Simulation summary

Calculations on interstitial H near the interface of pseudomorphic Si on Si0.75Ge0.25(001) (2.7 Å inside the Si$_{0.75}$Ge$_{0.25}$ from interface no. 1, bonded to 2 Si for the +1 charge state, to 1 Si for the -1 charge state) with HISS (remark: one site in one model; the same calculation in HSE06 missed its lab check) yield a thermodynamic charge-state transition energy (+1/-1) from the valence band top of Si$_{0.75}$Ge$_{0.25}$ of 0.83 eV.

With hybrid DFT (HSE06), we obtain for Sn on Si's site near the interface of SiO2 on Si0.75Ge0.25(001) strained to Si (1.1 Å into the amorphous SiO2 from interface 1, at a site bonded to 4 O) (remark: one site in one model; one charge is only metastable; this method missed its lab check) a thermodynamic charge-state transition energy (0/-1) from the valence band top of Si$_{0.75}$Ge$_{0.25}$ of 1.86 eV, an E$_{CBM}$(Si$_{0.75}$Ge$_{0.25}$) − ε(0/-1) of -0.94 eV, a defect level (0/-1) above E$_{V}$ of a-SiO$_{2}$ of 5.67 eV, an E$_{C}$ − E$_{t}$ (0/-1, a-SiO$_{2}$) of 1.80 eV, a thermodynamic charge-state transition energy (0/-2) from the valence band top of Si$_{0.75}$Ge$_{0.25}$ of 1.24 eV and an E$_{CBM}$(Si$_{0.75}$Ge$_{0.25}$) − ε(0/-2) of -0.33 eV.

With HISS, we obtain for interstitial H near the interface of HfO2/SiO2 on Si0.75Ge0.25(001) strained to Si (1.4 Å into the amorphous SiO2 from interface 4, the lower (001) face of Si0.75Ge0.25 against SiO2, bonded to 1 Si at charge +1, bonded to 1 Si at charge -1) (remark: one site in one model; its rebonding leaves an atom further out short of a bond; the same calculation in HSE06 missed its lab check) a thermodynamic charge-state transition energy (+1/0) from the valence band top of Si$_{0.75}$Ge$_{0.25}$ of 0.26 eV and a thermodynamic charge-state transition energy (0/-1) from the valence band top of Si$_{0.75}$Ge$_{0.25}$ of 0.97 eV.